Computed values

Crystal	Case	Method	Remark	Result
amorphous indium gallium oxide with an atomic In:Ga ratio of 1:5	O atom (neighbours Ga at 1.88 Å (which has 4 O), Ga at 1.88 Å (4 O), Ga at 1.94 Å (4 O); 2.22 Å from the defect) at an O vacancy (charge +2; the missing O was bonded to 2 In and 2 Ga; nearest metals Ga at 1.7 Å, Ga at 2.2 Å, In at 2.5 Å, In at 2.9 Å and Ga at 3.1 Å), 1 eV broadening, energy scale calibrated to ZnO's measured peak	LAK with a full core hole on r2SCAN geometries	such values missed their lab check; a learned potential made the glass; includes a lasting rearrangement of the glass	onset of the O K-edge absorption (where the cross-section reaches 0.25 Mb) 533.11 eV; centroid of the O K-edge absorption (over 528 to 548 eV) 538.60 eV; peak energy of the O K-edge absorption (1st of 3 peaks) 534.9 eV; peak energy of the O K-edge absorption (2nd of 3 peaks) 539.2 eV; peak energy of the O K-edge absorption (3rd of 3 peaks) 545.6 eV
non-crystalline In–Ga–Zn oxide with [In]:[Ga]:[Zn] = 2:1:3	O atom (of a hydroxyl; neighbours In at 2.20 Å (which has 5 O), Zn at 2.26 Å (5 O), In at 2.40 Å (6 O); H at 1.005 Å; 1.0 Å from the defect) at interstitial H (charge +1; as a hydroxyl; nearest metals In at 2.5 Å, In at 2.6 Å, Ga at 2.6 Å, Zn at 2.7 Å and In at 2.7 Å), 1 eV broadening, energy scale calibrated to ZnO's measured peak	LAK with a full core hole on r2SCAN geometries	such values missed their lab check; a learned potential made the glass	onset of the O K-edge absorption (where the cross-section reaches 0.25 Mb) 533.01 eV; centroid of the O K-edge absorption (over 528 to 548 eV) 539.09 eV; peak energy of the O K-edge absorption (1st of 2 peaks) 534.4 eV; peak energy of the O K-edge absorption (2nd of 2 peaks) 538.8 eV